vdW-DF-cx gives NiPd (Pmmn) an electronic DOS in a window of about ±0.2 eV centered on the Fermi energy of 1.677 states/eV per atom, a spin polarisation near the Fermi level of -80.28 % and a largest on-site spin moment of 0.793 μB.
PET-MAD-S 1.6 (machine-learned potential) predicts that AgCuSn (I4/mmm) has a heat of formation of 0.09 eV atom⁻¹.
r2SCAN+D3(BJ) gives a V$_{\mathrm{S}}$[0] center (site 1 of 4) in MoS$_{2}$Se$_{2}$W (P3m1) (36-atom simulation cell) a mean radial displacement of the defect's first coordination shell (positive outward) of 0.010 Å and a largest displacement magnitude among host-lattice atoms of 0.106 Å.
BLYP gives the CoHfW(110) surface (Fmmm) (film thickness 4.3 Å) a vacuum work function of 3.19 eV.
PBE+D3(BJ) gives a Hf$_{\mathrm{Bi}}$ center in BiF$_{5}$ (I4/m) (1 out of 4) a theoretical largest energy gap near the Fermi level of 3.632 eV and a theoretical electronic gap between occupied and empty levels of 1.212 eV.
Measurements on Al (Fm-3m) find a mean surface energy of 1.14 J/m² (at 23-32% of melting temperature, possibly oxidized surface, void annealing). DFT (PBEsol) predicts that the hcp Al(11$\bar{2}$0) surface (P6$_{3}$/mmc) (film thickness 15.8 Å) (remark: doubtful: it includes the strain energy of another functional's geometry) has a surface formation energy of 1.12 J/m^2.
rVV10 predicts that AlSn$_{3}$Zr$_{5}$ (P6$_{3}$/mcm) (remark: doubtful: it includes the strain energy of another functional's geometry) has a heat of formation of -0.55 eV atom⁻¹.
DFT (PBEsol) gives In2BiP (P4mm) a density ρ of 7.641 g/cm³, an average nearest-neighbour interatomic distance of 2.808 Å, a mean Bi–neighbor distance (4 nearest neighbors) of 3.028 Å and a mean P–neighbor distance (4 nearest neighbors) of 2.734 Å.
DFT (PBE) predicts that Cl$_{6}$SiZn (R$\bar{3}$) has a theoretical energy gap of 2.22 eV.
Experiment gives HfO2 (phase not stated) an electron affinity of 2.7 eV. DFT (PBE) predicts that the anatase HfO$_{2}$(001) surface (film thickness 10.5 Å) has an electron affinity χ of 2.26 eV.
DFT-LDA predicts that the Cl$_{3}$CsMg(10$\bar{1}$0) surface (P6$_{3}$/mmc) (film thickness 6.2 Å) has an electron affinity χ of 0.58 eV.
DFT-LDA gives a V$_{\mathrm{Se}}$[0] center (site 3 of 4) in HfS$_{4}$Se$_{4}$Sn$_{2}$Zr (P3m1) (36-atom cell, μ$_{i}$ = μ$_{i}$(pure element)) (remark: doubtful: it includes the strain energy of another functional's geometry) an energy of formation of 1.26 eV.
AM05 predicts that a neutral O vacancy in Sc2MgO4 (Fd-3m) (28-atom cell, from the pure elements) (remark: doubtful: it includes the strain energy of another functional's geometry) has an energy of formation of 6.85 eV.
PBE+D3 gives a (11$\bar{2}$0) slab of AsGaInN (film thickness ~8 Å, plane indexed on the ordered lattice, P replacing the outermost As atoms) a theoretical energy gap of 0.60 eV.
HSE06@PBE gives a Sb$_{\mathrm{Ge}}$ center (site 2 of 4) in GeN$_{4}$Si$_{2}$ (P1) (1 out of 4) a theoretical largest energy gap near the Fermi level of 2.353 eV, a theoretical electronic gap between occupied and empty levels of 1.169 eV, a total spin moment m$_{s}$ of the cell of 0.999 μB and a largest on-site spin moment of 0.184 μB.
r2SCAN+rVV10 predicts that a 2D sheet of HfSe$_{8}$TiZr$_{2}$ (P2/m) (number of layers: 1) has an ionization potential of 5.79 eV.
optB88-vdW predicts that a 2D sheet of Bi$_{2}$GaGe$_{2}$InSe$_{8}$ (remark: doubtful: it includes the strain energy of another functional's geometry) has a mixing energy relative to isostructural GeBiInSe$_{4}$ and GeBiGaSe$_{4}$ sheets of 2.581 meV per atom.
In experiments on Si (Fd-3m), the work function is 4.85 eV (single crystal, (001) face, 2x1 reconstructed clean surface). r2SCAN meta-GGA gives the Si-II(001) surface (film thickness 4.6 Å) a vacuum work function of 3.80 eV.
PET-MAD-S 1.6 (machine-learned potential) gives MoSi$_{6}$W$_{2}$ (C222) (remark: without LO-TO splitting) a highest Γ-point phonon frequency of 425 cm-1.
r2SCAN meta-GGA gives a Ca$_{\mathrm{Y}}$ center (site 1 of 3) in O$_{6}$ScY$_{3}$ (R3) (1 out of 9) a theoretical largest energy gap near the Fermi level of 5.003 eV and a theoretical electronic gap between occupied and empty levels of 0.032 eV.
PET-OMat-S+D3(BJ) (machine-learned potential) predicts that S$_{2}$Se$_{4}$Sn$_{3}$ (R3) has an atomic volume of 24.7 Å3/atom.
r2SCAN meta-GGA gives the CMo$_{2}$N$_{3}$Ti$_{2}$(100) surface (Imm2) (film thickness 5.7 Å) an electronic DOS in a window of about ±0.2 eV centered on the Fermi energy of 0.350 states/eV per atom.
r2SCAN meta-GGA predicts that a Pb$_{\mathrm{Ga}}$ center (site 1 of 2) in GaIn$_{2}$P$_{3}$ (P3m1) (1 out of 6) (remark: doubtful) has a total spin moment m$_{s}$ of the cell of 0.307 μB and a largest on-site spin moment of 0.029 μB.
DFT (PBE) gives the InSe$_{2}$Ta(11$\bar{2}$0) surface (P$\bar{6}$m2) (film thickness 5.1 Å) a vacuum work function of 4.25 eV.
HSE06@PBE predicts that AlB$_{2}$N$_{3}$ (P3m1) has a theoretical lowest direct band-gap energy E$_{dir}$ of 5.640 eV.
DFT (PBEsol) gives the (010) surface of Ir3Rh (C2/m) (5.4 Å film) a surface formation energy of 3.35 J/m^2.
RPBE gives the (010) surface of MgZnO2 (C2/m) (7.5 Å film) (remark: doubtful: it includes the strain energy of another functional's geometry) a surface formation energy of 1.85 J/m^2.
DFT (PBE) predicts that Cu$_{3}$S$_{3}$SeTa (R3m) has a static ε$_{r}$ of 6.5.
DFT-LDA gives the CaH$_{2}$(110) surface (Fm$\bar{3}$m) (film thickness 5.7 Å) a theoretical energy gap of 1.12 eV.
PBE0@PBE gives a 2D sheet of ordered Hf$_{0.5}$Zr$_{0.5}$S$_{2}$ (C2/m) (number of layers: 1) a theoretical lowest direct band-gap energy E$_{dir}$ of 2.764 eV.
EAM (force field) predicts that CoPd2Ni (Pmm2) has a K$_{0}$ of 174 GPa.
DFT (PBEsol) predicts that AsIn$_{3}$P$_{2}$ (P3m1) has an atomic volume of 26.3 Å3/atom.